{"compound": "ordered PbS0.25Se0.75", "space_group": "R3m, no. 160", "method": "r2SCAN meta-GGA", "hole eff. mass (directional harmonic avg.) [m_e]": 0.598}
{"compound": "Ba3TiSn2O9", "space_group": "P-3m1, no. 164", "method": "r²SCAN+D3(BJ)-ATM", "remark": "doubtful", "hole eff. mass (directional harmonic avg.) [m_e]": 1.107}
{"compound": "HgZn3S2Se2", "space_group": "Pm", "method": "SOGGA", "hole eff. mass (directional harmonic avg.) [m_e]": 0.243, "VRH shear modulus G [GPa]": 25.03, "Young's modulus (Voigt–Reuss–Hill average) [GPa]": 66.93, "Poisson's ratio (Voigt–Reuss–Hill average)": 0.337, "longitudinal sound velocity v_l (polycrystalline) [km s⁻¹]": 4.178}
{"compound": "Ag2CuAsS4", "space_group": "I-42m, no. 121", "method": "r2SCAN meta-GGA", "hole eff. mass (directional harmonic avg.) [m_e]": 0.208}
{"compound": "Au2GeSSe2", "space_group": "Cmc2_1, no. 36", "method": "DFT (PBEsol)", "hole eff. mass (directional harmonic avg.) [m_e]": 0.774}
{"compound": "K3InBr4", "space_group": "I4/mmm", "method": "DFT-LDA", "hole eff. mass (directional harmonic avg.) [m_e]": 0.410, "VRH shear modulus G [GPa]": 8.80, "Young's modulus (Voigt–Reuss–Hill average) [GPa]": 23.30, "elastic tensor component C11 [GPa]": 53.90, "elastic tensor component C12 [GPa]": 5.97}
{"compound": "MgBiO3", "space_group": "R-3, no. 148", "method": "DFT-LDA", "hole eff. mass (directional harmonic avg.) [m_e]": 1.793}
{"compound": "Cd2Be2S3Se", "space_group": "Amm2, no. 38", "method": "r2SCAN meta-GGA", "hole eff. mass (directional harmonic avg.) [m_e]": 0.460, "Γ-point frequency of the computational cell's topmost phonon branch [cm-1]": 526.4}